| formula | case | functional | remark | result |
|---|---|---|---|---|
| reaction Rh(hfac)(CO)2* + H* → Rh(CO)2* + Hhfac* on Rh(111) precovered with 7.6 H per nm² | 1.57 nm² cell, Hhfac: hexafluoroacetylacetone (enol), hfac: hexafluoroacetylacetonate | harmonic transition-state theory on r2SCAN+rVV10//rev-vdW-DF2 | the same calculation in rev-vdW-DF2 missed its lab check on clean surfaces' barriers; the barrier may be too low, as DFT didn't follow the whole path; DFT didn't follow the whole path; the slab's lower magnetic state isn't used; may be too fast, as any rise to the separated fragments isn't counted | log10 of the forward rate constant in s⁻¹ (200 °C, per site at unit coverages) -0.3; log10 of the forward rate constant in s⁻¹ (300 °C, per site at unit coverages) 2.2; log10 of the forward rate constant in s⁻¹ (400 °C, per site at unit coverages) 3.9 |
| AlH–Cl bond-breaking step AlHCl* → AlH* + Cl* on Al-terminated D023-ZrAl₃(110) | - | harmonic transition-state theory on optB88-vdW//rev-vdW-DF2 | the same calculation in rev-vdW-DF2 missed its lab check on barriers | log10 of the forward rate constant in s⁻¹ (200 °C) 10.6; log10 of the forward rate constant in s⁻¹ (300 °C) 11.0; log10 of the forward rate constant in s⁻¹ (400 °C) 11.3; log10 of the backward rate constant in s⁻¹ (300 °C, per site at unit coverages) 10.8 |
| CH₃N(CH₃)CH₂CHN(CH₃)CH₃* dissociation to CH₃N(CH₃)CH₂CH* + N(CH₃)₂* on NiAl(100)-Al | - | harmonic transition-state theory on rev-vdW-DF2 | this method missed its lab check on barriers | log10 of the forward rate constant in s⁻¹ (200 °C) 6.4; log10 of the forward rate constant in s⁻¹ (300 °C) 7.8; log10 of the forward rate constant in s⁻¹ (400 °C) 8.7; log10 of the backward rate constant in s⁻¹ (300 °C, per site at unit coverages) -6.1 |
| dissociation of Ru(CO)₄* into Ru(CO)₃* and CO* on the Ru(0001) surface precovered with CO at 7.9 nm⁻² | 1.02 nm² of surface per periodic cell | harmonic transition-state theory on r2SCAN+rVV10//rev-vdW-DF2 | the same calculation in rev-vdW-DF2 missed its lab check on clean surfaces' barriers; a ligand is bound by another atom than usual; only an estimate, as no saddle converged; may be too fast, as any rise to the separated fragments isn't counted | log10 of the forward rate constant in s⁻¹ (200 °C) 9.4; log10 of the forward rate constant in s⁻¹ (300 °C) 9.9; log10 of the forward rate constant in s⁻¹ (400 °C) 10.3 |
| reaction Ni(tmeda)Cl* → Ni(tmeda)* + Cl* on Ni/Si-terminated NiSi(010) (axes b < a < c) | tmeda: tetramethylethylenediamine | harmonic transition-state theory on r2SCAN+rVV10//rev-vdW-DF2 | the same calculation in rev-vdW-DF2 missed its lab check on barriers; only an estimate, as no saddle converged | log10 of the forward rate constant in s⁻¹ (200 °C) 9.3; log10 of the forward rate constant in s⁻¹ (300 °C) 9.9; log10 of the forward rate constant in s⁻¹ (400 °C) 10.3; log10 of the backward rate constant in s⁻¹ (300 °C, per site at unit coverages) 2.8 |
| reaction Mo(CH2CHCH2)Cp(CO)2* → MoCp(CO)2* + CH2CHCH2* on Mo(321) precovered with 10.8 NH per nm² | 1.67 nm² of surface per periodic cell | harmonic transition-state theory on rev-vdW-DF2 | this method missed its lab check on clean surfaces' barriers; an adsorbed state may be short-lived; it may split as it lands; only an estimate, as no saddle converged; may be too fast, as any rise to the separated fragments isn't counted | log10 of the forward rate constant in s⁻¹ (200 °C) -0.6; log10 of the forward rate constant in s⁻¹ (300 °C) 1.6; log10 of the forward rate constant in s⁻¹ (400 °C) 3.1 |
| decomposition of adsorbed CH₂CNCH to adsorbed CH₂CN and adsorbed CH on Co/Si-terminated CoSi₂(110) | - | harmonic transition-state theory on optB88-vdW//rev-vdW-DF2 | the same calculation in rev-vdW-DF2 missed its lab check on barriers | log10 of the forward rate constant in s⁻¹ (200 °C) 2.5; log10 of the forward rate constant in s⁻¹ (300 °C) 4.4; log10 of the forward rate constant in s⁻¹ (400 °C) 5.8; log10 of the backward rate constant in s⁻¹ (300 °C, per site at unit coverages) 3.2 |
| decomposition of surface-bound CHC(O)CO to surface-bound CHC(C)O and oxygen adatom on Ir(100) | - | harmonic transition-state theory on optB88-vdW//rev-vdW-DF2 | the same calculation in rev-vdW-DF2 missed its lab check on barriers | log10 of the forward rate constant in s⁻¹ (200 °C) 4.3; log10 of the forward rate constant in s⁻¹ (300 °C) 5.7; log10 of the forward rate constant in s⁻¹ (400 °C) 6.8; log10 of the backward rate constant in s⁻¹ (300 °C, per site at unit coverages) 5.3 |
| the reaction Hf(NH3)Cl3* → HfCl3* + NH3* on Hf/N-terminated HfN(100) | - | harmonic transition-state theory on rev-vdW-DF2 | this method missed its lab check on barriers | log10 of the forward rate constant in s⁻¹ (200 °C) 6.3; log10 of the forward rate constant in s⁻¹ (300 °C) 7.4; log10 of the forward rate constant in s⁻¹ (400 °C) 8.1; log10 of the backward rate constant in s⁻¹ (300 °C, per site at unit coverages) 8.7 |
| ring ligand loss from adsorbed Ni(cyclo[CCHCHCHCH])(NO) to give Ni(NO)* and cyclo[CCHCHCHCH]* on the Al termination of Ni₂Al₃(101̄1) | - | harmonic transition-state theory on optB88-vdW//rev-vdW-DF2 | the same calculation in rev-vdW-DF2 missed its lab check on barriers; the surface itself rearranges; a lower path, on which other bonds change too, may exist; DFT didn't follow the whole path | log10 of the forward rate constant in s⁻¹ (200 °C) -1.6; log10 of the forward rate constant in s⁻¹ (300 °C) 1.0; log10 of the forward rate constant in s⁻¹ (400 °C) 2.8 |
| reaction Al(hfac)(CH3)2* → Al(CH3)2* + hfac* on Al/Cu-terminated η2-CuAl(001) (axes b < c < a) | hfac: hexafluoroacetylacetonate | harmonic transition-state theory on RPBE//rev-vdW-DF2 | the path may rise further; a lower path, on which other bonds change too, may exist; only an estimate, as no saddle converged | log10 of the forward rate constant in s⁻¹ (200 °C) 1.6; log10 of the forward rate constant in s⁻¹ (300 °C) 3.7; log10 of the forward rate constant in s⁻¹ (400 °C) 5.2; log10 of the backward rate constant in s⁻¹ (300 °C, per site at unit coverages) 6.8; log10 of the reaction probability per collision from the gas (300 °C) -10.7 |
| chlorine transfer to the surface (RuCl₂(CO)₃* → RuCl(CO)₃* + Cl*) on Al-terminated RuAl(100) with an initial Al adatom density of 14.9 nm⁻² | 1.07 nm² of surface per periodic cell | harmonic transition-state theory on r2SCAN+rVV10//rev-vdW-DF2 | the same calculation in rev-vdW-DF2 missed its lab check on clean surfaces' barriers; it may split as it lands; the layer is metastable; a lower path, on which other bonds change too, may exist; may be too fast, as any rise to the separated fragments isn't counted | log10 of the forward rate constant in s⁻¹ (200 °C) 2.0; log10 of the forward rate constant in s⁻¹ (300 °C) 3.9; log10 of the forward rate constant in s⁻¹ (400 °C) 5.2 |